{"formula": "MoCs3O3H3", "sg": "R3", "case": "uniaxial strain ∥ [1-100]: +2%", "xc": "HSE06", "remark": "doubtful: the cell's symmetry or starting geometry may have kept it from a lower structure", "c-axis lattice parameter [Å]": 16.22, "distance from cesium to the closest atom in its first coordination shell [Å]": 2.899, "longest Cs bond length in the first coordination shell [Å]": 3.357, "average strain perpendicular to the loading direction [%]": -0.634}